Calculated properties

substitutional nitrogen on the oxygen site with additional hydrogen in the vicinity of the amorphous Al2O3/bixbyite In2O3(001) interface, 7.2 Å into the bixbyite In2O3 from interface 1 | HSE (remark: one site in one model; a metastable level; the passivant doesn't stay bonded at the defect; an unsure charge correction; this method missed its lab check) | E_V-referenced ε(+4/+3) of bixbyite In2O3: 1.33 eV